Computed values

According to r²SCAN, the Co interstitial in Aurivillius-phase SrBi<sub>2</sub>Ta<sub>2</sub>O<sub>9</sub> (Cmc2<sub>1</sub>, orthorhombic) has a r<sub>min</sub>(Co–O), charge state q = +5 of 1.74 Å, a r<sub>min</sub>(Co–O), charge state q = +4 of 1.82 Å, a r<sub>min</sub>(Co–O), charge state q = +3 of 1.80 Å, a r<sub>min</sub>(Co–O), charge state q = +1 of 1.90 Å and a r<sub>min</sub>(Co–O), charge state q = -1 of 1.94 Å.